Computed values

Fe2 La1 Mo2 O12 Sr3 (space group P-4), wavelength: 633, thickness: 10
functional: r²SCAN, from the optical spectrum
Drude plasma energy ħω_p: 1.69 eV

Tm3S4 (space group Pmmm)
functional: r²SCAN+rVV10, from the optical spectrum
Drude plasma energy ħω_p: 3.60 eV

Cd1 Ga1 Hg2 Mg4 (space group I4/mcm)
functional: r²SCAN, from the optical spectrum
Drude plasma energy ħω_p: 6.20 eV

AgPtAl2O4 (space group P2/m)
functional: r²SCAN, from the optical spectrum
Drude plasma energy ħω_p: 2.29 eV

MnHg2In4Sn2 (space group C2/m)
functional: r²SCAN, from the optical spectrum
Drude plasma energy ħω_p: 3.98 eV

Hf5 N4 (space group P-3m1)
functional: r²SCAN, from the optical spectrum
Drude plasma energy ħω_p: 4.82 eV

Ca3 Fe1 Sb1 (space group Pm-3m)
functional: r²SCAN, from the optical spectrum
Drude plasma energy ħω_p: 3.31 eV

Nb4O3N (space group Pm-3m)
functional: r²SCAN, from the optical spectrum
Drude plasma energy ħω_p: 4.49 eV

ZnSc2Mo3N6 (space group P3m1), wavelength: 633, thickness: 10
functional: r²SCAN+rVV10, from the optical spectrum
Drude plasma energy ħω_p: 2.77 eV

Ca3 O4 Y1 (space group I4/mmm)
functional: r²SCAN, from the optical spectrum
Drude plasma energy ħω_p: 4.11 eV

Si2 Te3 (space group P63/mmc)
functional: r²SCAN, from the optical spectrum
Drude plasma energy ħω_p: 3.77 eV

CaLa3Rh8 (space group R3m)
functional: r²SCAN, from the optical spectrum
Drude plasma energy ħω_p: 3.73 eV